Calculated properties

Q: What does PBE+D3(BJ) give for Bi2OSeTe in R3m?
A: The conduction-band effective mass is 0.21 m0.

Task: estimate the DFT (LDA) result for K5Sr2P3 in Fmmm.
Answer: conduction-band effective mass 0.19 m0

Task: estimate the DFT-PBE result for BaInAs in P3m1.
Answer: conduction-band effective mass 0.46 m0

Task: estimate the PBE+D3 result for rhombohedral Al4C3 in R-3m (-0.8% biaxial strain in the (0001) plane).
Answer: conduction-band effective mass 0.34 m0

Task: estimate the DFT (r2SCAN) result for orthorhombic lanthanum tantalate (+3% shear strain between [100] and [010]).
Answer: conduction-band effective mass 1.52 m0

Task: estimate the DFT-PBE result for ordered Ga0.5Al0.5P in P3m1 (-0.5% uniaxial strain along [0001]) (remark: doubtful).
Answer: conduction-band effective mass 0.16 m0

Task: estimate the rVV10 result for ordered GeS0.5Se0.5 in P21/c.
Answer: conduction-band effective mass 0.31 m0

Q: What does DFT-PBEsol give for ZrSiC2 in P3m1 (remark: doubtful)?
A: The conduction-band effective mass is 0.63 m0.

Task: estimate the PBE+D3(BJ) result for ordered In0.5Ga0.5Se in P-3m1 (-2.4% biaxial strain in the (0001) plane).
Answer: conduction-band effective mass 0.11 m0

Q: What does GFN1-xTB (tight binding) give for GeSi4C5 in R3m?
A: The conduction-band effective mass is 0.48 m0.

Q: What does DFT (LDA) give for K5CuSb2 in R-3m (+2.4% biaxial strain in the (0001) plane)?
A: The conduction-band effective mass is 0.18 m0.

Q: What does revPBE+D3(BJ) give for anti-CdCl2-type Cs2O in R-3m (-0.75% biaxial strain in the (0001) plane)?
A: The conduction-band effective mass is 0.36 m0.

Q: What does DFT-PBE give for KLaHf2O6 in Amm2?
A: The conduction-band effective mass is 0.63 m0.

Task: estimate the GFN1-xTB (tight binding) result for MoWSe4 in P-3m1.
Answer: conduction-band effective mass 1.11 m0

Task: estimate the DFT-PBE result for Li5PS4Cl2 in Amm2 (+1% biaxial strain in the (001) plane, other dimensions held).
Answer: conduction-band effective mass 1.29 m0

Task: estimate the r²SCAN+D3(BJ) result for Al4TeSeS2 in P3m1 (at 1.5 GPa) (remark: doubtful).
Answer: conduction-band effective mass 0.73 m0

Q: What does LAK give for BiSbAs2O10 in P-1 (+2% biaxial strain in the (100) plane)?
A: The conduction-band effective mass is 0.67 m0.

Q: What does DFT-PBE give for SnCdGe2N4 in Cm (on the lattice of SnZnGe2N4) (remark: doubtful: the gap is so narrow that the bands may be inverted)?
A: The conduction-band effective mass is 0.49 m0.

Task: estimate the DFT (r2SCAN) result for In2GaAlO6 in Cm (-3.6% biaxial strain in the (100) plane).
Answer: conduction-band effective mass 0.27 m0

Q: What does DFT-PBEsol give for K6NbPSe8 in R3?
A: The conduction-band effective mass is 0.48 m0.

Q: What does DFT (r2SCAN) give for In4SiGe3O14 in R-3m (-3% uniaxial strain along [1-100])?
A: The conduction-band effective mass is 0.23 m0.

Task: estimate the DFT-PBE result for rock-salt PbSe in Fm-3m (-1.6% biaxial strain in the (001) plane).
Answer: conduction-band effective mass 0.12 m0
As measured, unstrained PbSe (Fm-3m) has an electron mass of 0.07 m_e (300 K).

Task: estimate the DFT (LDA) result for WMoSeSTe2 in P3m1 (+0.8% uniaxial strain along [11-20]) (remark: doubtful).
Answer: conduction-band effective mass 0.90 m0

Q: What does DFT-PBEsol give for LaYAl2O6 in I-42m (at 4.5 GPa)?
A: The conduction-band effective mass is 0.61 m0.

Task: estimate the mBJ result for PbBeS2 in P3m1.
Answer: conduction-band effective mass 0.65 m0

Q: What does DFT-PBEsol give for ordered Ge0.2Si0.8 in R3m (+0.75% biaxial strain in the (0001) plane)?
A: The conduction-band effective mass is 0.27 m0.

Q: What does DFT-PBEsol give for a sheet of ZrTiSn2S8?
A: The conduction-band effective mass is 0.97 m0.

Q: What does PBEsol+U give for TiO2 in P42/nmc (at 16 GPa)?
A: The conduction-band effective mass is 0.80 m0.
In the lab, TiO2 (anatase, I41/amd) at ambient pressure shows an electron mass of 1 m_e (approximate).

Task: estimate the PBE+D3 result for Al4B3P7 in Cm (+0.5% biaxial strain in the (001) plane) (remark: doubtful).
Answer: conduction-band effective mass 0.33 m0

Task: estimate the DFT (r2SCAN) result for BaSrHf2O6 in P4/mmm (+3.6% shear strain between [110] and [001]).
Answer: conduction-band effective mass 0.48 m0

Task: estimate the PBE+U result for SrCaTi2O6 in Cmmm.
Answer: conduction-band effective mass 0.75 m0

Task: estimate the DFT (LDA) result for SnPbBr4 in P2/m (+5.4% shear strain between [010] and [001]).
Answer: conduction-band effective mass 0.37 m0